{"compound": "Mn6AlGa", "space_group": "P4/mmm", "method": "SOGGA", "remark": "doubtful: it includes the strain energy of another functional's geometry", "enthalpy of mixing ΔH_mix from the Pm-3m end members Mn3Ga and Mn3Al [meV/atom]": -24.06}